{"formula": "4H-SiC", "case": "Tc_Si, 4H polytype, charge 0, spin 1/2, on the quasi-cubic site of Si, about C1 symmetry, nucleus: Si with 4 C at 1.88 to 1.90 Å, 3.04 Å from the atom with the most spin", "xc": "HSE06", "net spin on the atom (in its Voronoi cell) [electrons]": 0.007, "net s spin on the atom (in its PAW sphere) [electrons]": 0.002, "net p spin on the atom (in its PAW sphere) [electrons]": 0.004}